First-principles data

Formula	Symmetry	System	Method	Electronic density of states near the Fermi level (within about 0.4 eV) [states/eV per atom]
monoclinic HfTa2C3	No. 10	Si_C (site 2 of 4), doped with 16.7% silicon	DFT-PBE	0.302